Q: What does r²SCAN give for LaIr4Ge6 [I-42m]?
A: The mean imaginary part of the interband dielectric function from 800 to 2500 nm is 11.

Task: estimate the r²SCAN+rVV10 result for Y8AuGe3Te4 [R-3m].
Answer: mean imaginary part of the interband dielectric function from 800 to 2500 nm 13

Q: What does r²SCAN give for ScWSi [Pnma]?
A: The mean imaginary part of the interband dielectric function from 800 to 2500 nm is 25.

Task: estimate the r²SCAN result for Y2Au3Al4Si [P-4m2].
Answer: mean imaginary part of the interband dielectric function from 800 to 2500 nm 33

Q: What does r²SCAN give for Y6Ru5Ag intermetallic [Immm, orthorhombic]?
A: The mean imaginary part of the interband dielectric function from 800 to 2500 nm is 30.

Q: What does r²SCAN give for Pd5Zn [Cmmm]?
A: The mean imaginary part of the interband dielectric function from 800 to 2500 nm is 50.

Task: estimate the r²SCAN result for IrPt2Ga8 [C2/m].
Answer: mean imaginary part of the interband dielectric function from 800 to 2500 nm 41

Q: What does r²SCAN give for MnFe4IrSi2 [P-4m2]?
A: The mean imaginary part of the interband dielectric function from 800 to 2500 nm is 29.

Task: estimate the r²SCAN result for the hafnium boride HfB [Cmcm, orthorhombic].
Answer: mean imaginary part of the interband dielectric function from 800 to 2500 nm 8.9

Task: estimate the r²SCAN result for Ba2InSn3 intermetallic [Cm, monoclinic].
Answer: mean imaginary part of the interband dielectric function from 800 to 2500 nm 10

Q: What does r²SCAN give for MgRhGa intermetallic [I4mm, tetragonal]?
A: The mean imaginary part of the interband dielectric function from 800 to 2500 nm is 19.

Task: estimate the r²SCAN result for C2TeY2 [C2/c, monoclinic].
Answer: mean imaginary part of the interband dielectric function from 800 to 2500 nm 22

Q: What does r²SCAN give for the ruthenium zinc germanide RuZnGe4 [I4/mcm, tetragonal]?
A: The mean imaginary part of the interband dielectric function from 800 to 2500 nm is 21.

Q: What does r²SCAN give for orthorhombic Er5Si4?
A: The mean imaginary part of the interband dielectric function from 800 to 2500 nm is 19.

Q: What does r²SCAN give for Sc2Zr intermetallic [R32, rhombohedral]?
A: The mean imaginary part of the interband dielectric function from 800 to 2500 nm is 32.

Task: estimate the r²SCAN result for Hf3ZrAl2 [Fmm2].
Answer: mean imaginary part of the interband dielectric function from 800 to 2500 nm 29

Task: estimate the r²SCAN result for BaCa3Cu intermetallic [Pm-3m, cubic].
Answer: mean imaginary part of the interband dielectric function from 800 to 2500 nm 27

Task: estimate the r²SCAN result for La2Ir7Al12 intermetallic [P-6, hexagonal].
Answer: mean imaginary part of the interband dielectric function from 800 to 2500 nm 24

Q: What does r²SCAN give for the titanium iron germanide Ti2Fe3Ge [P63/mmc, hexagonal]?
A: The mean imaginary part of the interband dielectric function from 800 to 2500 nm is 48.

Task: estimate the r²SCAN result for the zirconium zinc phosphide Zr2ZnP [Amm2, orthorhombic].
Answer: mean imaginary part of the interband dielectric function from 800 to 2500 nm 23

Q: What does r²SCAN give for HoRuGe [Pnma]?
A: The mean imaginary part of the interband dielectric function from 800 to 2500 nm is 27.

Q: What does r²SCAN give for Mg4Rh2PdAg intermetallic [R-3m, rhombohedral]?
A: The mean imaginary part of the interband dielectric function from 800 to 2500 nm is 29.

Q: What does r²SCAN give for the praseodymium cobalt phosphide PrCo2P2 [I4/mmm, tetragonal]?
A: The mean imaginary part of the interband dielectric function from 800 to 2500 nm is 27.

Task: estimate the r²SCAN result for Rh2TiSb [I4/mmm].
Answer: mean imaginary part of the interband dielectric function from 800 to 2500 nm 26

Q: What does r²SCAN give for B2Ir2LaN [I4/mmm, tetragonal]?
A: The mean imaginary part of the interband dielectric function from 800 to 2500 nm is 13.

Task: estimate the r²SCAN result for the barium rhodium silicide BaRh6Si4 [P-6m2, hexagonal].
Answer: mean imaginary part of the interband dielectric function from 800 to 2500 nm 31

Q: What does r²SCAN give for ScTiIr intermetallic [P-62m, hexagonal]?
A: The mean imaginary part of the interband dielectric function from 800 to 2500 nm is 25.

Q: What does r²SCAN+rVV10 give for Ag2As2Se5 [C2/m]?
A: The mean imaginary part of the interband dielectric function from 800 to 2500 nm is 11.

Q: What does r²SCAN give for gamma-ZrH [P42/mmc]?
A: The mean imaginary part of the interband dielectric function from 800 to 2500 nm is 23.

Q: What does r²SCAN give for the hafnium tantalum germanide HfTaGe [Pnma, orthorhombic]?
A: The mean imaginary part of the interband dielectric function from 800 to 2500 nm is 35.

Task: estimate the r²SCAN result for the titanium copper arsenide Ti2CuAs3 [P-4m2, tetragonal].
Answer: mean imaginary part of the interband dielectric function from 800 to 2500 nm 27

Q: What does r²SCAN give for As3GeLa2Ni4 [P-4m2, tetragonal]?
A: The mean imaginary part of the interband dielectric function from 800 to 2500 nm is 25.